DFT results

An O atom (bonded to 1 Ga and 2 Zn; 2.96 Å from the defect) at an O vacancy (charge 0; the missing O was bonded to 2 In and 1 Ga; nearest metals Ga at 1.5 Å, In at 1.7 Å, In at 2.5 Å, Ga at 2.8 Å and Zn at 3.1 Å) in amorphous In-Ga-Zn-O (In:Ga:Zn = 2:3:1) was studied in HSE06 on r2SCAN geometries (remark: such values missed their lab check; a learned potential made the glass), where its C_Q (e²qQ/h) of ¹⁷O equals 5.88 MHz.
Within HSE06 on r2SCAN geometries, an O atom (bonded to 1 In and 2 Ga; 3.30 Å from the defect) at interstitial H (charge +1; as a hydroxyl; nearest metals Ga at 2.4 Å, In at 2.6 Å, Ga at 2.7 Å, Ga at 2.9 Å and Ga at 3.0 Å) in amorphous In-Ga oxide (In:Ga = 1:5) (remark: such values missed their lab check; a learned potential made the glass) is found to have a C_Q (e²qQ/h) of ¹⁷O of 6.59 MHz.
Within LAK on r2SCAN geometries, an O atom (bonded to 4 In; 2.78 Å from the defect) at interstitial H (charge -1; as H on metal; nearest metals Ga at 1.7 Å, In at 1.9 Å, In at 2.9 Å, In at 3.2 Å and Ga at 3.6 Å) in amorphous In-Ga oxide (In:Ga = 2:1) (remark: such values missed their lab check; a learned potential made the glass; usually not the lowest form at this charge) is found to have a C_Q (e²qQ/h) of ¹⁷O of 2.10 MHz.